Simulation summary

Task: estimate the PET-OMat-S (machine-learned potential) result for alpha-Si3N4 [P31c].
Answer: formation energy -1.16 eV/atom
Measurements on it find a formation enthalpy of -850.9 kJ/mol (α).

Task: estimate the LDA result for O6Si2Sn [C222] (uniaxial [010] strain of +2%).
Answer: energy relative to the unstrained cell 0.829 meV/atom and uniaxial stress, positive in tension 0.959 GPa

Q: What does PBE give for CoMnPd3Pt3 [P-4m2] (at the lattice parameters of MnCoPt3Ni3)?
A: The mean distance to the nearest neighbour is 2.638 Å and the mean distance from the Pd site to its 12 nearest neighbours is 2.647 Å.

Task: estimate the PBE result for N6NbTa5 [Cm].
Answer: volume 11.6 Å³/atom